{"compound": "barium disilicide", "space_group": "P4₃32, #212", "system": "(211)-oriented surface", "method": "DFT-r2SCAN", "specific surface energy [J/m^2]": 0.76}
{"compound": "BaPd₃Ag₂", "space_group": "P6/mmm, #191", "system": "(112̄0)-oriented surface", "method": "DFT-r2SCAN", "specific surface energy [J/m^2]": 1.09}
{"compound": "CdIn₂Se₂S₂", "space_group": "F4̄3m, #216", "system": "(100)-oriented surface", "method": "DFT-r2SCAN", "specific surface energy [J/m^2]": 0.39}
{"compound": "MnAl₃", "space_group": "I4/mmm, #139", "system": "(111)-oriented surface", "method": "DFT-r2SCAN", "specific surface energy [J/m^2]": 1.12}
{"compound": "Ba₄Fe₄O₁₁", "space_group": "P1, #1", "system": "(101)-oriented surface", "method": "DFT-r2SCAN", "specific surface energy [J/m^2]": 0.90}
{"compound": "luzonite-type Ga₃AlAs₄", "system": "(100)-oriented surface", "method": "r2SCAN+rVV10", "specific surface energy [J/m^2]": 1.10}
{"compound": "PdGe₃₂Si₃₁", "space_group": "P4̄3m, #215", "system": "(100)-oriented surface", "method": "DFT-r2SCAN", "specific surface energy [J/m^2]": 1.23}
{"compound": "SnGe₂O₆", "space_group": "C2/c, #15", "system": "(100)-oriented surface", "method": "DFT-r2SCAN", "specific surface energy [J/m^2]": 0.86}
{"compound": "Pd15InBi4", "space_group": "P4/mmm", "system": "(001) surface", "method": "DFT-r2SCAN", "specific surface energy [J/m^2]": 1.02}
{"compound": "MgAg₆Al₃", "space_group": "P2₁/m, #11", "system": "(010)-oriented surface", "method": "DFT-r2SCAN", "specific surface energy [J/m^2]": 1.00}
{"compound": "Ta₃Ga₂", "space_group": "P4/mbm, #127", "system": "(211)-oriented surface", "method": "DFT-r2SCAN", "specific surface energy [J/m^2]": 2.42}
{"compound": "Y7ScIn8Te16", "space_group": "R-3m", "system": "(0001) surface", "method": "DFT-r2SCAN", "specific surface energy [J/m^2]": 0.14}
{"compound": "PrAg₃Te₃", "space_group": "R3̄, #148", "system": "(101̄1)-oriented surface", "method": "DFT-r2SCAN", "specific surface energy [J/m^2]": 0.31}
{"compound": "Ta₃AsTe₃", "space_group": "P6₃/m, #176", "system": "(123̄1)-oriented surface", "method": "DFT-PBEsol", "specific surface energy [J/m^2]": 0.92}
{"compound": "Sr₂Pt₂Cd", "space_group": "Immm, #71", "system": "(101)-oriented surface", "method": "DFT-r2SCAN", "specific surface energy [J/m^2]": 0.80}
{"compound": "AlSbI₆", "space_group": "C2/m, #12", "system": "(100)-oriented surface", "method": "r2SCAN+rVV10", "specific surface energy [J/m^2]": 0.13}
{"compound": "GdNiZn", "space_group": "P6̄2m, #189", "system": "(112̄0)-oriented surface", "method": "DFT-r2SCAN", "specific surface energy [J/m^2]": 1.32}
{"compound": "Ag₁₆Al₁₅BTe₈Se₂₄", "space_group": "P1, #1", "system": "(11̄0)-oriented surface", "method": "DFT-r2SCAN", "specific surface energy [J/m^2]": 0.40}
{"compound": "MoGa₁₅Ge₄Sb₈Te₄", "space_group": "P1, #1", "system": "(110)-oriented surface", "method": "r2SCAN+rVV10", "remark": "may be polar", "specific surface energy [J/m^2]": 0.74}
{"compound": "CeCo₄B", "space_group": "P6/mmm, #191", "system": "(101̄0)-oriented surface", "method": "DFT-r2SCAN", "specific surface energy [J/m^2]": 2.03}
{"compound": "Cs3TlBi2", "space_group": "Ibam", "system": "(010) surface", "method": "r2SCAN+rVV10", "specific surface energy [J/m^2]": 0.17}
{"compound": "PZT 80/20", "space_group": "Cm, #8", "system": "(001)-oriented surface", "method": "DFT-r2SCAN", "remark": "perhaps lowered by a distortion", "specific surface energy [J/m^2]": 0.94}
{"compound": "Ni7GeSi16", "space_group": "Fm-3m", "system": "(210) surface, no spin", "method": "DFT-r2SCAN", "specific surface energy [J/m^2]": 1.05}
{"compound": "In₂₃Se₂₈", "space_group": "Cm, #8", "system": "(203̄)-oriented surface", "method": "r2SCAN+rVV10", "specific surface energy [J/m^2]": 0.43}
{"compound": "Nb₄V₂Si₅", "space_group": "Ibam, #72", "system": "(211)-oriented surface", "method": "DFT-r2SCAN", "specific surface energy [J/m^2]": 2.42}
{"compound": "Nb₅SiB₂ T2 phase", "system": "(100)-oriented surface", "method": "DFT-r2SCAN", "specific surface energy [J/m^2]": 3.04}
{"compound": "Zr₅Pb₃B", "space_group": "P6₃/mcm, #193", "system": "(213̄0)-oriented surface", "method": "DFT-r2SCAN", "specific surface energy [J/m^2]": 1.35}
{"compound": "CdSnSb2", "space_group": "I-42d", "system": "(211) surface", "method": "r2SCAN+rVV10", "specific surface energy [J/m^2]": 0.57}
{"compound": "Bi2Ir2O7", "space_group": "Fd-3m", "system": "(100) surface", "method": "r2SCAN+rVV10", "specific surface energy [J/m^2]": 1.59}
{"compound": "Sc₃PN", "space_group": "Cmcm, #63", "system": "(011)-oriented surface", "method": "DFT-r2SCAN", "specific surface energy [J/m^2]": 1.39}
{"compound": "Na2SO3", "space_group": "P-3", "system": "(01-12) surface", "method": "DFT-r2SCAN", "specific surface energy [J/m^2]": 0.46}
{"compound": "Rb₂SeCl₄", "space_group": "P4/mmm, #123", "system": "(101)-oriented surface", "method": "DFT-r2SCAN", "specific surface energy [J/m^2]": 0.17}